{"compound": "YFeB2O6", "space_group": "R-3", "method": "PBEsol", "remark": "not the ground state", "heat of formation [eV atom⁻¹]": -2.47}
{"compound": "Sr3ZnO4", "space_group": "No. 65", "method": "MACE-MPA-0 (machine-learned potential)", "heat of formation [eV atom⁻¹]": -2.38}
{"compound": "RbBaF3", "space_group": "R3c", "method": "PBEsol", "heat of formation [eV atom⁻¹]": -3.35}
{"compound": "NbRhIr2", "space_group": "No. 123", "method": "SevenNet-l3i5 (machine-learned potential)", "heat of formation [eV atom⁻¹]": -0.55}
{"compound": "NaTlSSe", "space_group": "No. 24", "method": "MACE-MPA-0 (machine-learned potential)", "remark": "doubtful: it relaxed to a cell whose proportions differ from the given one's by over 8%", "heat of formation [eV atom⁻¹]": -0.56}
{"compound": "TiO2", "space_group": "No. 72", "experiment": "TiO2 (phase not stated): formation enthalpy -939.7 kJ/mol (298.15 K)", "method": "r2SCAN", "heat of formation [eV atom⁻¹]": -3.20}
{"compound": "YSc2N", "space_group": "No. 166", "method": "rev-vdW-DF2", "heat of formation [eV atom⁻¹]": -0.98}
{"compound": "Sc2YN3", "space_group": "No. 63", "method": "PBEsol", "heat of formation [eV atom⁻¹]": -1.93}
{"compound": "MgCd4O5", "space_group": "No. 82", "method": "HSE06", "remark": "doubtful: it includes the strain energy of another functional's geometry", "heat of formation [eV atom⁻¹]": -1.36}
{"compound": "CaSrSTe", "space_group": "No. 160", "method": "RPA@r2SCAN", "heat of formation [eV atom⁻¹]": -2.19}
{"compound": "KAgBiCl6", "space_group": "No. 5", "method": "PBEsol", "heat of formation [eV atom⁻¹]": -1.03}
{"compound": "In3B2As4Sb", "space_group": "No. 160", "method": "r2SCAN", "heat of formation [eV atom⁻¹]": 0.17}
{"compound": "LiCd2GaS4", "space_group": "No. 121", "method": "SG4", "remark": "doubtful: it includes the strain energy of another functional's geometry", "heat of formation [eV atom⁻¹]": -0.76}
{"compound": "Zn2Sn2AsBi3", "space_group": "No. 5", "method": "HSE06", "heat of formation [eV atom⁻¹]": -0.03}
{"compound": "CdSnCl6", "space_group": "No. 148", "method": "LDA", "heat of formation [eV atom⁻¹]": -1.14}
{"compound": "Sr4OSe3", "space_group": "P4/mmm", "method": "PBEsol", "heat of formation [eV atom⁻¹]": -2.09}